First-principles data

* A15 V3Al, In substitutional on Al (In_Al), substitution level 1/8: SevenNet-l3i5 (machine-learned potential) ΔE_sub 0.84 eV
* Ag2 Ba2 Se3 in P-1, no. 2, Pb substitutional on Ag (Pb_Ag) (site 2 of 2), substitution level 1/8: SCAN+rVV10 total magnetization of the cell 1 μB, maximum spin magnetic moment on a single atom 0.195 μB
* Ge1 Rh1 Y1 in Pnma, no. 62: DFT-LDA (remark: doubtful: it includes the strain energy of another functional's geometry) heat of formation -1.03 eV per atom
* Au3 Mg1 Zn4 in C2/m, no. 12, (010) face, film thickness 3.6 Å: GGA-PBEsol WF 4.16 eV
* orthorhombic perovskite scandium aluminate, Mn substitutional on Al (Mn_Al), substitution level 1/8: HSE ΔE_sub 3.61 eV
* Co4 Fe1 Ni4 in I4/mmm, no. 139: EAM (force field) lowest zone-center optical phonon frequency (negative if imaginary) 167.8 cm⁻¹
* Al1 Ti5 Zn2 in I4/mmm, no. 139, (100) face, film thickness 7.9 Å: r2SCAN+D3(BJ) average DOS within approximately ±0.2 eV of the Fermi level 1.014 states/eV per atom
* Mg2 Pt3 Ta1 in P4/mmm, no. 123, (101) face, film thickness 11.1 Å: DFT-LDA average DOS within approximately ±0.2 eV of the Fermi level 0.456 states/eV per atom
* La2AgCu3As4 in P-4m2, neutral As vacancy (site 1 of 3), 30-atom cell: r2SCAN+D3(BJ)-ATM average DOS within approximately ±0.4 eV of the Fermi level 0.204 states/eV per atom
* Pt4 Si4 Ti3 Zr1 in Pm, no. 6, neutral Ti vacancy (V_Ti) (site 1 of 3), 24-atom supercell, elemental reference states: GGA-PBEsol formation enthalpy 3.21 eV
* tetragonal scheelite lutetium niobate, (001) face, film thickness 10.7 Å: rev-vdW-DF2 conduction band minimum below the vacuum level 3.88 eV
* gadolinium niobate in I4_1/a, no. 88, (101) face, film thickness 14.2 Å: HSE maximum spin magnetic moment on a single atom 6.946 μB